DFT results

## amorphous InGaZnO4, Zn atom (bonded to 4 O; 3.57 Å from the defect) at an O vacancy (charge +2; the missing O was bonded to 1 In, 1 Ga and 1 Zn; nearest metals Ga at 2.1 Å, Zn at 2.1 Å, In at 2.5 Å, Ga at 3.0 Å and Zn at 3.4 Å)
LAK on r2SCAN geometries results
remark: such values missed their lab check; a learned potential made the glass
⁶⁷Zn quadrupole coupling constant (C_Q): 23.9 MHz

## amorphous In-Ga-Zn oxide (In:Ga:Zn = 3:1:2), Zn atom (bonded to 5 O at 1.93 to 2.44 Å), defect-free, quenched sample 3
LAK on r2SCAN geometries results
remark: such values missed their lab check; a learned potential made the glass
⁶⁷Zn quadrupole coupling constant (C_Q): -21.6 MHz

## amorphous In-Ga-Zn oxide (In:Ga:Zn = 3:2:1), Zn atom (bonded to 4 O; 3.85 Å from the defect) at an O vacancy (charge 0; the missing O was bonded to 2 In and 2 Ga; nearest metals In at 2.1 Å, In at 2.1 Å, Ga at 2.1 Å, Ga at 2.4 Å and In at 3.5 Å)
DFT (r2SCAN) results
remark: such values missed their lab check; a learned potential made the glass
⁶⁷Zn quadrupole coupling constant (C_Q): 20.4 MHz
electric field gradient asymmetry parameter: 0.59

## amorphous Ga-Zn mixed oxide with a molar Ga-to-Zn ratio of 1:2, Zn atom (bonded to 3 O and 1 H; to 4 O without the defect; 1.76 Å from the defect) at an O vacancy holding one H (charge -1; as H on metal; the missing O was bonded to 1 Ga and 3 Zn; nearest metals Zn at 1.5 Å, Zn at 1.6 Å, Zn at 1.8 Å, Zn at 2.0 Å and Zn at 3.3 Å)
DFT (r2SCAN) results
remark: such values missed their lab check; a learned potential made the glass; metals trap two of the electrons, and in HSE06 such forms are almost never as stable as charge +1
⁶⁷Zn quadrupole coupling constant (C_Q): -23.8 MHz
electric field gradient asymmetry parameter: 0.74

## amorphous In-Ga-Zn oxide (In:Ga:Zn = 1:3:6), Zn atom (bonded to 4 O at 1.90 to 2.04 Å) (the higher in coupling of 2 such), defect-free, quenched sample 1
HSE06 on r2SCAN geometries results
remark: such values missed their lab check; a learned potential made the glass
⁶⁷Zn quadrupole coupling constant (C_Q): 25.0 MHz

## a-InGaZnO (In:Ga:Zn = 1:1:2), Zn atom (bonded to 5 O; to 4 O without the defect; 3.99 Å from the defect) at interstitial H (charge -1; as H on metal; nearest metals Ga at 1.6 Å, Zn at 1.9 Å, Zn at 2.3 Å, In at 3.0 Å and Zn at 3.2 Å)
HSE06 on r2SCAN geometries results
remark: such values missed their lab check; a learned potential made the glass; usually not the lowest form at this charge; includes a lasting rearrangement of the glass
⁶⁷Zn quadrupole coupling constant (C_Q): -26.9 MHz

## a-InGaZnO (In:Ga:Zn = 2:1:1), Zn atom (bonded to 5 O; 2.59 Å from the defect) at interstitial H (charge +1; as a hydroxyl; nearest metals Zn at 2.4 Å, In at 2.6 Å, Zn at 2.6 Å, Ga at 2.7 Å and In at 2.8 Å)
LAK on r2SCAN geometries results
remark: such values missed their lab check; a learned potential made the glass; includes a lasting rearrangement of the glass
⁶⁷Zn quadrupole coupling constant (C_Q): 7.7 MHz

## a-InGaZnO (In:Ga:Zn = 1:1:4), Zn atom (bonded to 4 O; 1.92 Å from the defect) at an O vacancy (charge +2; the missing O was bonded to 1 In and 3 Zn; nearest metals Zn at 1.9 Å, Zn at 2.1 Å, In at 2.2 Å, Zn at 2.5 Å and Zn at 3.6 Å)
DFT (r2SCAN) results
remark: such values missed their lab check; a learned potential made the glass
⁶⁷Zn quadrupole coupling constant (C_Q): 24.1 MHz
electric field gradient asymmetry parameter: 0.74

## a-InGaZnO (In:Ga:Zn = 2:1:2), Zn atom (bonded to 4 O at 1.92 to 2.06 Å), defect-free, quenched sample 3
DFT (r2SCAN) results
remark: such values missed their lab check; a learned potential made the glass
⁶⁷Zn quadrupole coupling constant (C_Q): 19.7 MHz
electric field gradient asymmetry parameter: 0.84

## a-InGaZnO (In:Ga:Zn = 2:1:3), Zn atom (bonded to 4 O at 1.94 to 2.04 Å), defect-free, quenched sample 1
HSE06 on r2SCAN geometries results
remark: such values missed their lab check; a learned potential made the glass
⁶⁷Zn quadrupole coupling constant (C_Q): -22.3 MHz

## amorphous Ga-Zn oxide (Ga:Zn = 1:1), Zn atom (bonded to 4 O; 3.23 Å from the defect) at an O vacancy holding one H (charge +1; as H on metal; the missing O was bonded to 3 Ga; nearest metals Ga at 1.7 Å, Ga at 2.0 Å, Ga at 2.7 Å, Zn at 3.2 Å and Zn at 3.2 Å)
LAK on r2SCAN geometries results
remark: such values missed their lab check; a learned potential made the glass
⁶⁷Zn quadrupole coupling constant (C_Q): -27.0 MHz

## amorphous In-Zn mixed oxide with a molar In-to-Zn ratio of 1:3, Zn atom (bonded to 4 O at 1.91 to 2.13 Å), defect-free, quenched sample 3
r2SCAN with semicore states results
remark: such values missed their lab check; a learned potential made the glass
⁶⁷Zn quadrupole coupling constant (C_Q): 20.2 MHz

## amorphous In-Zn mixed oxide with a molar In-to-Zn ratio of 1:1, Zn atom (with a share of the trapped electrons; neighbours O at 2.01, 2.03 and 2.04 Å; nearest metal Zn at 2.71 Å; 4.76 Å from the defect) at interstitial H (charge -1; as a hydroxyl; nearest metals In at 2.6 Å, In at 2.7 Å, In at 2.7 Å, Zn at 2.9 Å and Zn at 3.1 Å)
LAK on r2SCAN geometries results
remark: such values missed their lab check; a learned potential made the glass; metals trap two of the electrons, and in HSE06 such forms are almost never as stable as charge +1; includes a lasting rearrangement of the glass
⁶⁷Zn quadrupole coupling constant (C_Q): -9.6 MHz
electric field gradient asymmetry parameter: 0.61

## amorphous Ga-Zn mixed oxide with a molar Ga-to-Zn ratio of 1:5, Zn atom (bonded to 3 O; 2.96 Å from the defect) at interstitial H (charge -1; as a hydroxyl; nearest metals Ga at 2.4 Å, Zn at 2.5 Å, Zn at 2.5 Å, Zn at 2.6 Å and Zn at 3.0 Å)
LAK on r2SCAN geometries results
remark: such values missed their lab check; a learned potential made the glass; it may ionize in a larger cell; metals trap two of the electrons, and in HSE06 such forms are almost never as stable as charge +1; includes a lasting rearrangement of the glass
⁶⁷Zn quadrupole coupling constant (C_Q): 55.2 MHz

## amorphous In-Zn mixed oxide with a molar In-to-Zn ratio of 1:2, Zn atom (bonded to 4 O; 3.65 Å from the defect) at an O vacancy holding one H (charge +1; as H on metal; the missing O was bonded to 3 In and 1 Zn; nearest metals Zn at 2.1 Å, In at 2.1 Å, In at 2.6 Å, In at 3.1 Å and In at 3.2 Å)
HSE06 on r2SCAN geometries results
remark: such values missed their lab check; a learned potential made the glass
⁶⁷Zn quadrupole coupling constant (C_Q): 19.5 MHz

## amorphous In-Ga-Zn oxide (In:Ga:Zn = 10:1:1), Zn atom (bonded to 4 O; 2.52 Å from the defect) at interstitial H (charge -1; as a hydroxyl; nearest metals Zn at 2.5 Å, In at 2.6 Å, In at 2.6 Å, In at 3.0 Å and In at 3.3 Å)
HSE06 on r2SCAN geometries results
remark: such values missed their lab check; a learned potential made the glass; it may ionize in a larger cell; metals trap two of the electrons, and in HSE06 such forms are almost never as stable as charge +1
⁶⁷Zn quadrupole coupling constant (C_Q): 35.8 MHz